originally bare rutile-type TiO2(110) slab with 7.8 O nm⁻² removed and 2 Cl added in place of each, removal of one surface atom as TiCl4(g), 1.15 nm² surface cell; HSE06//r2SCAN+rVV10 (remark: not checked against measurements; a rebuilt layer, which a real surface needn't reach; an upper bound; sensitive to the slab's thickness); removal energy (at the easiest site found, with any ligands taken from the surface) -0.71 eV
H/Si0.5Ge0.5(100)-(2×1) (one H per dimer atom) + 0.8 O(ads) per nm², removal of one surface atom as GeO(g), 1.23 nm² surface cell; HSE06//r2SCAN+rVV10 (remark: not checked against measurements; a rebuilt layer, which a real surface needn't reach; an upper bound; one random arrangement of the alloy); removal energy (at the easiest site found, with any ligands taken from the surface) 4.56 eV
initially bare Mo(100), after adsorbing 20.2 F per nm², removal of one surface atom as MoF4(g), 0.79 nm² cell; rev-vdW-DF2//r2SCAN+rVV10 (remark: not checked against measurements; a rebuilt layer, which a real surface needn't reach; an upper bound; r2SCAN+rVV10's magnetism here may be an artefact); removal energy (at the easiest site found, with any ligands taken from the surface) 1.95 eV
initially bare InP(110), after adsorbing 4.1 HBr per nm², removal of one surface atom as InBr(g), 1.47 nm² cell; r2SCAN+rVV10 (remark: not checked against measurements; an upper bound); removal energy (at the easiest site found, with any ligands taken from the surface) 3.57 eV
Br-covered Al(111) at a coverage of 7.3 Br atoms/nm², starting from the clean surface, removal of one surface atom as AlBr(g), 0.83 nm² surface cell; RPBE//r2SCAN+rVV10 (remark: not checked against measurements; a rebuilt layer, which a real surface needn't reach; an upper bound); removal energy (at the easiest site found, with any ligands taken from the surface) 1.94 eV
Si(110):H (one H per top Si atom) after 7.2 nm⁻² of the H is displaced by F, removal of one surface atom as SiF2(g), 1.25 nm² surface cell; r2SCAN+rVV10 (remark: not checked against measurements; an upper bound); removal energy (at the easiest site found, with any ligands taken from the surface) 3.76 eV
hydroxylated (-111) surface of monoclinic HfO2 (2.3 μ1-OH and 2.3 bridging OH per nm²) with 0.8 HCl per nm² adsorbed, removal of one surface atom as H2O(g), 1.31 nm² surface cell; rev-vdW-DF2//r2SCAN+rVV10 (remark: not checked against measurements; an upper bound); removal energy (at the easiest site found, with any ligands taken from the surface) 1.33 eV
initially clean (0001) facet of α-phase Al2O3 with HBr adsorbed to a surface density of 10.2 × 10¹⁴ molecules/cm², removal of one surface atom as AlBr3(g), 1.37 nm² surface cell; RPBE//r2SCAN+rVV10 (remark: not checked against measurements; a rebuilt layer, which a real surface needn't reach; an upper bound); removal energy (at the easiest site found, with any ligands taken from the surface) -1.34 eV
AlN(10-10), with one F on each top Al and one H on each top N, after adsorbing 8.6 HF per nm², removal of one surface atom as NH3(g), 0.93 nm² cell; rev-vdW-DF2//r2SCAN+rVV10 (remark: not checked against measurements; a rebuilt layer, which a real surface needn't reach; an upper bound); removal energy (at the easiest site found, with any ligands taken from the surface) 1.63 eV
fluorinated bixbyite In2O3(111) with 3.4 bridging F per nm², after 1.1 O per nm² were each swapped for 2 F, removal of one surface atom as InF3(g), 1.78 nm² surface cell; RPBE//r2SCAN+rVV10 (remark: not checked against measurements; an upper bound); removal energy (at the easiest site found, with any ligands taken from the surface) 3.34 eV
initially bare Cu(110), after adsorbing 2.8 N per nm², removal of one surface atom as Cu(g), 0.72 nm² cell; rev-vdW-DF2//r2SCAN+rVV10 (remark: not checked against measurements; an upper bound); removal energy (at the easiest site found, with any ligands taken from the surface) 4.10 eV
Cl-covered Ag(111) at a coverage of 1.2 Cl atoms/nm², starting from the clean surface, removal of one surface atom as Ag(g), 0.86 nm² surface cell; r2SCAN+rVV10 (remark: not checked against measurements; an upper bound); removal energy (at the easiest site found, with any ligands taken from the surface) 3.66 eV
H-covered Pt(111) at a coverage of 5.0 H atoms/nm², starting from the clean surface, removal of one surface atom as PtH(g), 0.80 nm² surface cell; rev-vdW-DF2//r2SCAN+rVV10 (remark: not checked against measurements; an upper bound; r2SCAN+rVV10's magnetism here may be an artefact); removal energy (at the easiest site found, with any ligands taken from the surface) 6.00 eV
rearranged model of OH-containing a-InGaZnO4 with HF adsorbed at an areal density of 5.2 nm⁻², removal of one surface atom as ZnF2(g), 1.16 nm² surface cell; r2SCAN+rVV10 (remark: not checked against measurements; a rebuilt layer, which a real surface needn't reach; an upper bound; one patch of a glass that a learned potential made); removal energy (at the easiest site found, with any ligands taken from the surface) 3.69 eV
initially bare Ge(100), with buckled dimers (p(2×2)), after adsorbing 6.3 H per nm², removal of one surface atom as GeH4(g), 1.28 nm² cell; r2SCAN+rVV10 (remark: not checked against measurements; an upper bound); removal energy (at the easiest site found, with any ligands taken from the surface) 4.45 eV
initially bare rutile SnO2(110), after replacing 7.0 O per nm² by 2 Cl each, removal of one surface atom as SnCl4(g), 1.29 nm² cell; RPBE//r2SCAN+rVV10 (remark: not checked against measurements; a rebuilt layer, which a real surface needn't reach; an upper bound; sensitive to the slab's thickness); removal energy (at the easiest site found, with any ligands taken from the surface) -1.14 eV